Computed values

amorphous Ga-Zn mixed oxide with a molar Ga-to-Zn ratio of 1:5, Zn atom (bonded to 4 O at 1.94 to 2.11 Å), defect-free, quenched sample 6
functional: r²SCAN with semicore states
remark: such values missed their lab check; a learned potential made the glass
⁶⁷Zn quadrupolar coupling constant C_Q: -18.7 MHz

amorphous Ga-Zn oxide (Ga:Zn = 1:2), Zn atom (bonded to 4 O; 3.58 Å from the defect) at an O vacancy (charge +2; the missing O was bonded to 2 Ga and 1 Zn; nearest metals Zn at 2.8 Å, Ga at 2.9 Å, Ga at 3.0 Å, Zn at 3.0 Å and Ga at 3.3 Å)
functional: DFT-r2SCAN
remark: such values missed their lab check; a learned potential made the glass; includes a lasting rearrangement of the glass
⁶⁷Zn quadrupolar coupling constant C_Q: 29.8 MHz
asymmetry η_Q of the quadrupole coupling tensor: 0.49

amorphous phase of In-Ga-Zn-O with 1:3:6 cation stoichiometry, Zn atom (bonded to 4 O at 1.96 to 2.02 Å), defect-free, quenched sample 8
functional: r²SCAN with semicore states
remark: such values missed their lab check; a learned potential made the glass
⁶⁷Zn quadrupolar coupling constant C_Q: 34.7 MHz

amorphous In-Zn mixed oxide with a molar In-to-Zn ratio of 1:5, Zn atom (bonded to 4 O; 2.90 Å from the defect) at an O vacancy holding two H (charge +2; as one H on metal and a hydroxyl; the missing O was bonded to 4 Zn; nearest metals Zn at 1.7 Å, Zn at 2.0 Å, Zn at 2.2 Å, Zn at 2.6 Å and In at 3.1 Å)
functional: DFT-r2SCAN
remark: such values missed their lab check; a learned potential made the glass; includes a lasting rearrangement of the glass
⁶⁷Zn quadrupolar coupling constant C_Q: 30.9 MHz
asymmetry η_Q of the quadrupole coupling tensor: 0.61

amorphous Ga-Zn mixed oxide with a molar Ga-to-Zn ratio of 1:1, Zn atom (bonded to 4 O; 3.77 Å from the defect) at an O vacancy holding two H (charge +2; as one H on metal and a hydroxyl; the missing O was bonded to 1 Ga and 2 Zn; nearest metals Ga at 1.7 Å, Zn at 2.1 Å, Zn at 2.1 Å, Zn at 2.9 Å and Zn at 3.8 Å)
functional: LAK on r²SCAN geometries
remark: such values missed their lab check; a learned potential made the glass
⁶⁷Zn quadrupolar coupling constant C_Q: -12.9 MHz

amorphous Ga-Zn mixed oxide with a molar Ga-to-Zn ratio of 2:1, Zn atom (bonded to 4 O; 3.41 Å from the defect) at an O vacancy with one H 3.0 Å away (charge -1; as H on metal; the missing O was bonded to 2 Ga and 2 Zn; the metals nearest to the vacant site are Ga at 1.1 Å, Ga at 1.7 Å, Zn at 2.5 Å, Ga at 3.2 Å and Zn at 3.4 Å)
functional: DFT-r2SCAN
remark: such values missed their lab check; a learned potential made the glass; metals trap two of the electrons; includes a lasting rearrangement of the glass
⁶⁷Zn quadrupolar coupling constant C_Q: -29.9 MHz
asymmetry η_Q of the quadrupole coupling tensor: 0.36

amorphous phase of In-Ga-Zn-O with 2:1:3 cation stoichiometry, Zn atom (bonded to 4 O; 2.24 Å from the defect) at an O vacancy (charge +2; the missing O was bonded to 1 Ga and 3 Zn; nearest metals Zn at 2.2 Å, Ga at 2.2 Å, Zn at 2.2 Å, Zn at 2.6 Å and Ga at 3.2 Å)
functional: HSE06 on r²SCAN geometries
remark: such values missed their lab check; a learned potential made the glass; includes a lasting rearrangement of the glass
⁶⁷Zn quadrupolar coupling constant C_Q: 48.0 MHz

amorphous In-Zn mixed oxide with a molar In-to-Zn ratio of 1:3, Zn atom (bonded to 4 O; 3.82 Å from the defect) at an O vacancy (charge +2; the missing O was bonded to 1 In and 2 Zn; nearest metals Zn at 2.2 Å, In at 2.2 Å, Zn at 2.2 Å, Zn at 2.5 Å and Zn at 2.8 Å)
functional: DFT-r2SCAN
remark: such values missed their lab check; a learned potential made the glass
⁶⁷Zn quadrupolar coupling constant C_Q: 15.2 MHz
asymmetry η_Q of the quadrupole coupling tensor: 0.81